DFT results

Compound  Symmetry  Method  Remark  Seebeck coefficient at zero doping and T = 600 K [μV/K]  Seebeck coefficient at zero doping and T = 900 K [μV/K]
SnGe4Te4Se  R3m  r2SCAN+SOC  The undoped crystal's own electrons and holes change the coefficient by 10 μV/K or more up to 10¹⁸ per cm³ at 600 K and up to 10¹⁹ at 900 K, and the second set's often at heavier doping and lower temperature too. Those values hang on the gap, and on giving electrons and holes the same relaxation time. r2SCAN usually makes a gap too narrow. HSE06 gives these bands a gap of 0.61 eV  -17  -8